DFT results

near-interfacial V_O center in the SiO2 (amorphous)/β-Ga2O3(-201) stack, 5.1 Å into the amorphous SiO2 from interface 1, total charge 0, reaction: Si-Si + a free H atom → Si• + H-Si, or a bridge of H by RPBE (remark: one path at one site in one model; the start is hardly a minimum; not checked against measurements) -> initial-state energy relative to the neutral site and a free H atom 0.34 eV
V_O near the SiO2/GaN interface on the polar faces of GaN, 6.1 Å into the amorphous SiO2 from interface 1, the Ga face, (0001), of GaN against SiO2, total charge 0, reaction: Si-Si + a free H atom → Si• + H-Si, or a bridge of H by RPBE (remark: one path at one site in one model; the start was held apart, and is no minimum; not checked against measurements) -> initial-state energy relative to the neutral site and a free H atom 0.19 eV
a-Al2O3/a-SiO2 interface with a nearby oxygen vacancy, 0.9 Å into the amorphous SiO2 from interface 1, total charge 0, reaction: Si-Si + a free H atom → Si• + H-Si, or a bridge of H by r²SCAN (remark: one path at one site in one model; the start is hardly a minimum; the reactants have a lower arrangement; not checked against measurements) -> initial-state energy relative to the neutral site and a free H atom -0.07 eV